Within PBEsol, the tetragonal GdMn2Si2(100) surface (I4/mmm) (5.8 Å thin film) is found to have a surface energy γ of 2.28 J/m2.

the orthorhombic ErCoSi2(001) surface (Cmcm) (3.9 Å thin film) was studied in PET-OMat-S (machine-learned potential), where its surface energy γ equals 1.48 J/m2.